Computed values

## Cs2TeI4 (1 0 1) surface in I4/mmm, 12.9 Å film
TASK results
valence band maximum below the vacuum level: 5.14 eV

## NaSrCuF6 in P312, neutral Sr interstitial (Sr(i)), 27-atom cell
PBEsol+D3(BJ) results
remark: doubtful
calculated largest energy gap near the Fermi level: 3.265 eV
calculated electronic gap between occupied and empty levels: 0.144 eV

## K3ScH2F4 in C2/m
PET-MAD-S 1.6 (machine-learned potential) results
formation enthalpy: -2.52 eV per atom

## AuCu3Sn4 (10-10) surface in P-3m1, 3.6 Å film
DFT-PBEsol results
surface formation energy: 0.74 J/m2

## K2PtSb2 (1 0 0) surface in Cmcm, 13.8 Å film
DFT (r2SCAN) results
surface formation energy: 0.19 J/m2

## GeBi2Sb2Te7 in P-3m1
r²SCAN+rVV10 results
a-axis lattice constant: 4.313 Å
cell length c: 24.25 Å

## NaTaBr6 in C2/m, sheet, 1 layer
HISS+SOC results
valence band maximum below the vacuum level: 8.10 eV

## La2Y2Ge2O in I4/mmm
DFT-PBEsol results
electronic density of states near the Fermi level (within about 0.4 eV): 0.759 states/eV per atom

## Mg3HgZn2Te6 in P3m1, Ag substitutional on Hg (AgHg), 1 in 4
hybrid DFT (HSE06) results
calculated largest energy gap near the Fermi level: 1.450 eV
calculated electronic gap between occupied and empty levels: 0.000 eV

## PtPdNi2 in R-3m
DFT-PBEsol results
elastic constant C13: 146.4 GPa
elastic constant C33: 366.8 GPa
elastic constant C44: 50.79 GPa
maximum local spin moment: 0.740 Bohr magnetons
Voigt-Reuss-Hill Poisson ratio ν_VRH: 0.348
aggregate compressional wave velocity V_P: 5.000 km/s

## Ag2CdSiS3Se (0 1 0) surface in Cm, 3.9 Å film
hybrid DFT (HSE06) results
calculated bandgap energy: 2.90 eV

## TiMn2S6 in P-3m1
r²SCAN+rVV10 results
maximum local spin moment: 3.134 Bohr magnetons

## Co4AgSe8 in I-4m2, neutral antisite Ag on the Co sublattice (AgCo), 26-atom cell, from the pure elements
DFT (LDA) results
remark: doubtful: it includes the strain energy of another functional's geometry
defect formation energy: 1.23 eV

## Ni2Si (0 1 0) surface in Pmmn, 7.5 Å film
DFT-PBEsol results
work function φ: 5.06 eV
lab value: Ni2Si (Pnma): work function 4.79 eV (polycrystal)

## PdTl2Br2Cl4 (1 0 0) surface in I4/mmm, 10.4 Å film
SevenNet-l3i5 (machine-learned potential) results
surface formation energy: 0.05 J/m2

## Ca2In2Bi3, slab model of the (001) surface, about 10 Å thick ({0001} on the underlying hexagonal axes)
DFT (r2SCAN) results
electronic density of states near the Fermi level (within about 0.2 eV): 0.439 states/eV per atom

## TiNb2Mo5 in I4/mmm, vanadium substitutional on Ti, 1 in 4
BEEF-vdW results
electronic density of states near the Fermi level (within about 0.4 eV): 0.752 states/eV per atom

## NaAg2BiBr6 in R3, Ca substitutional on Na (CaNa), 1 in 4
DFT-PBEsol results
net spin magnetic moment per cell: 1 Bohr magnetons
maximum local spin moment: 0.126 Bohr magnetons

## HBiSe2O6 in Cmc21, 2D form, 1 layer
HSE12 results
remark: doubtful
valence band maximum below the vacuum level: 7.68 eV

## LaPd4Sn2 (1 0 0) surface in P42/mnm, 12.0 Å film
WC results
electronic density of states near the Fermi level (within about 0.2 eV): 0.530 states/eV per atom

## Mo2CrRuN4 in P-3m1
optB86b-vdW results
electronic density of states near the Fermi level (within about 0.4 eV): 0.692 states/eV per atom

## TaRh2Zn (1 0 0) surface in I4/mmm, 10.2 Å film
WC results
electronic density of states near the Fermi level (within about 0.2 eV): 0.727 states/eV per atom

## Ba6ScPbO2 in Fm-3m
DFT (LDA) results
formation enthalpy: -1.17 eV per atom

## MgPtAs (1 1 0) surface in F-43m, 8.6 Å film
vdW-DF3-opt2 results
electronic density of states near the Fermi level (within about 0.2 eV): 0.386 states/eV per atom

## ScNiAl4 in P21/m, Ga substitutional on Al (GaAl) (4-fold site), 1 in 16
r²SCAN+SOC results
electronic density of states near the Fermi level (within about 0.4 eV): 0.300 states/eV per atom

## HfS3 in P21/m, Li substitutional on Hf (LiHf), 1 in 8
TM results
net spin magnetic moment per cell: 1 Bohr magnetons
maximum local spin moment: 0.174 Bohr magnetons

## BeAs2 in C2/c, Li substitutional on Be (LiBe) (site 1 of 2), 4.17% Li
DFT-PBEsol results
calculated largest energy gap near the Fermi level: 0.212 eV
calculated electronic gap between occupied and empty levels: 0.000 eV

## Hf4ZnGeC2 in P-6m2, Sc substitutional on Hf (ScHf) (site 2 of 2), 1 in 16
HSE12s results
electronic density of states near the Fermi level (within about 0.4 eV): 0.331 states/eV per atom

## LaAgO in P4/nmm, Mn substituting for Ag, 1 in 8
DFT (r2SCAN) results
substitution energy: 1.04 eV

## Cs2TaI6 in Fm-3m
PET-OMat-S (machine-learned potential) results
bulk modulus B_0: 7 GPa

## Ta2CrS5Se in Cm, 2D form, 2 layers
r²SCAN+D3(BJ) results
cleavage energy: 0.43 J/m2

## Ca2Cu4GaSi3 in P-4m2, neutral Ca vacancy (VCa), 30-atom cell
mBEEF results
electronic density of states near the Fermi level (within about 0.4 eV): 0.408 states/eV per atom